Simulation summary

* Sr₂HgSbAs (Cmc2₁): r2SCAN+rVV10 hole effective mass along the a axis 0.25 m_e, effective mass of holes in the b direction 0.43 m_e, mh* (∥ c) 1.4 m_e
* CaPaO₂N (I4/mcm): DFT-r2SCAN hole effective mass in the ab plane 4.4 m_e, mh* (∥ c) 0.38 m_e